Simulation summary

Compound & Space group & Case & Theory & Density of states within about 0.2 eV of the Fermi energy [states/eV per atom] \\
\hline
Ni$_{2}$Cu$_{3}$Al$_{3}$ & P$\bar{6}$2m & (10$\bar{1}$0) facet, 11.2 Å film & HSEsol & 0.320 \\
Ir$_{2}$In$_{3}$ & - & (0001) film, about 11 Å thick, with Cd for the outermost In & rev-vdW-DF2 & 0.462 \\
La$_{5}$Ga$_{4}$Al & P4/mmm & (101) facet, 10.9 Å film & DFT (PBEsol) & 0.832 \\
Au$_{9}$Sn & C2/m & (010) facet, 6.2 Å film & DFT (PBEsol) & 0.337 \\